Calculated properties

At the r²SCAN level, an In atom (bonded to 5 O; 3.92 Å from the defect) at an O vacancy holding one H (charge +1; as H on metal; the missing O was bonded to 2 In and 2 Zn; nearest metals Zn at 2.2 Å, Zn at 2.3 Å, In at 2.3 Å, In at 2.6 Å and In at 3.0 Å) in amorphous In-Zn-O with In:Zn = 2:1 (remark: not checked against measurements; a learned potential made the glass; without the cell's charged background, about 0.2 eV higher per unit of positive charge; with the core hole its sign may differ) shows an initial-state In 1s binding-energy shift (relative to its element's mean in the defect-free film) of 0.05 eV and an initial-state In 1s binding-energy shift (relative to the same atom without the defect) of 0.13 eV.